Formula; Case; Method; Remark; Al 2p3/2 binding energy shift relative to the substrate peak [eV]
amorphous Al2O3 with 7.2 F per nm²; "surface Al atom (bonded to F and 3 O; 1.6 Å below the adsorbate-free surface's top heavy atom) beside intact adsorbed AlCl3, coverage 0.90 per nm²"; PBEsol ΔSCF on r2SCAN+rVV10 geometries; "its lab check passed, but had no case like this; one small patch, and a learned potential made the glass; the surface is metastable, as it has a lower form; a bond of the surface opens"; -0.17